{"compound": "Mg4O3Se", "space_group": "Pm-3m, no. 221", "method": "r2SCAN", "electron band mass [m₀]": 0.29}
{"compound": "Cs4GePb3Sb4", "space_group": "Cm, no. 8", "method": "BEEF-vdW", "remark": "doubtful: it includes the strain energy of another functional's geometry", "enthalpy of mixing ΔH_mix from the P63mc end members CsGeSb and CsPbSb [meV/atom]": 12.45}
{"compound": "Ir5Sc4Y", "space_group": "P4/mmm, no. 123", "method": "HSE06", "remark": "doubtful: it includes the strain energy of another functional's geometry", "enthalpy of formation [eV atom⁻¹]": -1.2}
{"compound": "AgGaSr2(010) surface", "space_group": "Amm2, no. 38", "system": "9.1 Å film", "method": "HISS", "WF [eV]": 2.8}
{"compound": "HfNiPtZn(100) surface", "space_group": "I-4m2, no. 119", "system": "5.9 Å film", "method": "r2SCAN", "WF [eV]": 4.2}
{"compound": "Ga8PAs6Sb", "space_group": "Pm", "system": "Sn substituting for As (site 6 of 6), 1 in 12", "method": "PBEsol", "ΔE_sub [eV]": 1.3}
{"compound": "CuIrSc2", "space_group": "Fm-3m, no. 225", "method": "LDA", "electronic DOS in a window of about ±0.4 eV centered on the Fermi energy [states/eV per atom]": 0.619}
{"compound": "Ir4Nb5Pd", "space_group": "P4/mmm, no. 123", "method": "SevenNet-0 (machine-learned potential)", "enthalpy of formation [eV atom⁻¹]": -0.4}
{"compound": "Se4Ti3", "space_group": "P63/m, no. 176", "system": "Nb on the Ti site, 1 in 12", "method": "HSE06", "remark": "doubtful: it includes the strain energy of another functional's geometry", "ΔE_sub [eV]": 0.8}
{"compound": "Al2AsIn3P4(100) surface", "space_group": "Imm2, no. 44", "system": "8.1 Å film", "method": "HSE12", "conduction band minimum below the vacuum level [eV]": 3.8}
{"compound": "B2CuO5Ra", "space_group": "C2, no. 5", "system": "Al on the Cu site, 12.5% Al", "method": "r2SCAN", "lattice parameter along the a axis [angstrom]": 6.463, "b [angstrom]": 9.178, "cell parameter along the c axis [angstrom]": 4.250, "average nearest-neighbor distance at the 4-coordinate dopant site [angstrom]": 1.757, "change in average atomic volume [%]": -0.215}
{"compound": "S4SiTl4", "space_group": "Cc, no. 9", "system": "Hg on the Tl site (site 1 of 4), 1 in 16", "method": "SevenNet-l3i5 (machine-learned potential)", "ΔE_sub [eV]": 0.9}
{"compound": "ScCr2Te4", "space_group": "C2/m", "method": "LDA", "magnetization M [μ_B/atom]": 0.9}
{"compound": "Ni2PdPt(11-20) surface", "space_group": "R-3m, no. 166", "system": "5.3 Å film", "method": "r2SCAN", "magnetization M [μ_B/atom]": 0.6}
{"compound": "AuBa2BrO2(11-20) surface", "space_group": "R-3m, no. 166", "system": "4.3 Å film", "method": "SCAN+rVV10", "ionization potential (IP) [eV]": 3.7}
{"compound": "aluminum diboride", "system": "thin film exposing the (10-11) face, about 10 Å thick, with Mn for the outermost Al", "method": "PBEsol", "mean nearest-neighbour distance [angstrom]": 1.891, "thickness between the outermost atoms [angstrom]": 8.441, "nearest-neighbour distance from a substitution site to the rest of the slab [angstrom]": 2.196}
{"compound": "Mg2STe", "space_group": "I-42d", "method": "PBEsol", "enthalpy of formation [eV atom⁻¹]": -1.1}
{"compound": "Ru4VZr5(110) surface", "space_group": "P4/mmm, no. 123", "system": "9.1 Å film", "method": "r2SCAN", "remark": "doubtful", "magnetization M [μ_B/atom]": 0.0}
{"compound": "AlBInSb3", "space_group": "Cm, no. 8", "method": "r2SCAN", "mean nearest-neighbour (NN) distance of indium for a coordination number of 4 [angstrom]": 2.758}
{"compound": "ordered Ba0.75Ca0.25(11-20) surface", "space_group": "P-6m2, no. 187", "system": "6.3 Å film", "method": "LDA", "remark": "doubtful: a label or description may not fit the structure that was computed", "WF [eV]": 2.5}
{"compound": "NiSi2Ta2(001) surface", "space_group": "C2/m, no. 12", "system": "8.0 Å film", "method": "r2SCAN", "mean nearest-neighbour distance [angstrom]": 2.401, "distance between the top and bottom atomic planes of the slab [angstrom]": 6.517, "shortest interatomic contact [angstrom]": 2.220}
{"compound": "CoFe4Zr5", "space_group": "P4/mmm, no. 123", "method": "HSE06", "calculated band-gap energy [eV]": 0.0}
{"compound": "In2Mg5Sr", "space_group": "Immm, no. 71", "method": "TM", "electronic DOS in a window of about ±0.2 eV centered on the Fermi energy [states/eV per atom]": 0.400}
{"compound": "Ge2LuMn2(100) surface", "space_group": "I4/mmm, no. 139", "system": "7.7 Å film", "method": "HSE06", "magnetization M [μ_B/atom]": 1.4}